Simulation summary

Q: What does B1WC give for monoclinic AuI$_{2}$In (space group C2/m)?
A: The calculated bandgap energy is 1.1 eV.

Q: What does HSE06 give for monoclinic NbTa$_{4}$W (space group C2/m) (-0.8% (010) biaxial strain)?
A: The calculated bandgap energy is 0.0 eV.

Task: estimate the HSE06 result for orthorhombic Ba$_{5}$PSb$_{3}$ (space group Cmc2$_{1}$).
Answer: calculated bandgap energy 0.9 eV

Q: What does LDA give for orthorhombic AgGaSeTe (space group I2$_{1}$2$_{1}$2$_{1}$)?
A: The calculated bandgap energy is 0.2 eV.